First-principles data

Calculations on Al₃Sc alloyed with 1.55% Ta occupying Sc sites with GGA-PBE yield an anti-phase boundary (APB) energy on the cross-slip plane of 312 mJ/m², a solute-induced change in lattice parameter of -0.217 % and an energy of site exchange of 2.62 eV. Calculations on Ni3Ge with 3.2% Cu for Ge with GGA-PBE yield an anti-phase boundary (APB) energy on the cross-slip plane of 346 mJ/m², a solute-induced change in lattice parameter of -0.0990 % and an energy of site exchange of 0.54 eV.